DFT results

Pt2B (P63/mmc) by optB88-vdW//rev-vdW-DF2 (remark: not checked against measurements) => harmonic enthalpy of formation at 298 K -0.162 eV/atom
intermetallic Zr₂Al₃ (Fdd2) by rev-vdW-DF2 => harmonic enthalpy of formation at 298 K -0.522 eV/atom
Rh₂Si (rhodium silicide) (Pnma) by RPBE//rev-vdW-DF2 => harmonic enthalpy of formation at 298 K -0.706 eV/atom
α-Zn₃P₂ by rev-vdW-DF2 (remark: not checked against measurements) => harmonic enthalpy of formation at 298 K (from solid Zn and black phosphorus) -0.190 eV/atom
MoBr2 (Cmce) by r²SCAN+rVV10//rev-vdW-DF2 (remark: not checked against measurements) => harmonic enthalpy of formation at 298 K (from solid Mo and Br2 gas at 1 bar) -0.973 eV/atom
Sc₂C₃ (scandium carbide) (I4̄3d) by rev-vdW-DF2 (remark: not checked against measurements; has imaginary modes) => harmonic enthalpy of formation at 298 K -0.420 eV/atom
Cu₁₅Si₄ (copper silicide) (I4̄3d) by r²SCAN+rVV10//rev-vdW-DF2 => harmonic enthalpy of formation at 298 K -0.090 eV/atom
RuBr₃ (ruthenium bromide) (P6₃/mcm) by optB88-vdW//rev-vdW-DF2 (remark: not checked against measurements; has imaginary modes; open d shells are described poorly without a U) => harmonic enthalpy of formation at 298 K (from solid Ru and Br2 gas at 1 bar) -0.583 eV/atom